Calculated properties

Within r²SCAN, Ru (P63/mmc) (under a constant hydrostatic pressure of 8 GPa, in tension along [0001], other stresses relaxed, stress and strain counted from the hydrostatic state) (remark: past the first instability in r2SCAN) is found to have a ΔV/V0 at 10% tensile strain of 6.2 %, a ΔV/V0 at 12.5% tensile strain of 7.9 %, a ΔV/V0 at 15% tensile strain of 9.3 %, a ΔV/V0 at 17.5% tensile strain of 10.7 %, a ΔV/V0 at 20% tensile strain of 12.1 % and a ΔV/V0 at 22.5% tensile strain of 13.4 %.

An ordered alloy with Ga on 1 of 4 In sites in InP (F-43m) (neutral In3GaP4 cell of symmetry P-43m, in shear on (111) along [11-2], other stresses relaxed) was studied in r²SCAN, where its ΔV/V0 at shear strain γ = 21% equals -1.3 %, its ΔV/V0 at shear strain γ = 24.5% equals -1.9 %, its ΔV/V0 at shear strain γ = 28% equals -2.5 %, its ΔV/V0 at shear strain γ = 31.5% equals -3.2 %, its ΔV/V0 at shear strain γ = 35% equals -4.1 % and its ΔV/V0 at shear strain γ = 38.5% equals -5.0 %.

Within r²SCAN, Si (Fd-3m) (under uniaxial tension along [111], all other stress components relaxed) is found to have a ΔV/V0 at 1% tensile strain of 0.7 %, a ΔV/V0 at 2.5% tensile strain of 1.7 %, a ΔV/V0 at 5% tensile strain of 3.4 %, a ΔV/V0 at 7.5% tensile strain of 5.3 %, a ΔV/V0 at 10% tensile strain of 7.3 % and a ΔV/V0 at 12.5% tensile strain of 9.4 %.

SiO2 (P3121) (α-quartz structure, in uniaxial strain normal to (0001), lateral lattice held) was studied in r²SCAN, where its ΔV/V0 at 1.2% tensile strain equals 1.2 %, its ΔV/V0 at 3% tensile strain equals 3.0 %, its ΔV/V0 at 6% tensile strain equals 6.0 %, its ΔV/V0 at 9% tensile strain equals 9.0 %, its ΔV/V0 at 12% tensile strain equals 12.0 % and its ΔV/V0 at 13.5% tensile strain equals 13.5 %.

GaAs (F-43m) (under uniaxial tension along [111], all other stress components relaxed) was studied in r²SCAN, where its ΔV/V0 at 15% tensile strain equals 11.9 % and its ΔV/V0 at 17.5% tensile strain equals 14.4 %.

Within r²SCAN, Nb (Im-3m) ((110)[1-11] shear loading, all other σij = 0) (remark: the structure may change to another form before the highest stress) is found to have a ΔV/V0 at shear strain γ = 2.4% of 0.0 %, a ΔV/V0 at shear strain γ = 3.5% of 0.1 %, a ΔV/V0 at shear strain γ = 5.2% of 0.1 %, a ΔV/V0 at shear strain γ = 7% of 0.1 %, a ΔV/V0 at shear strain γ = 10.5% of 0.3 % and a ΔV/V0 at shear strain γ = 14% of 0.5 %.

Within r²SCAN, TiN (Fm-3m) (under uniaxial tension along [221], all other stress components relaxed) (remark: past the first instability in r2SCAN) is found to have a ΔV/V0 at 30% tensile strain of 18.4 %, a ΔV/V0 at 32.5% tensile strain of 20.3 %, a ΔV/V0 at 35% tensile strain of 22.4 % and a ΔV/V0 at 37.5% tensile strain of 24.5 %.

Within r²SCAN, Si3N4 (P6_3/m) (β-Si3N4 structure, uniaxial tensile stress along [2-1-10]) is found to have a ΔV/V0 at 23.8% tensile strain of 12.7 % and a ΔV/V0 at 25% tensile strain of 13.6 %.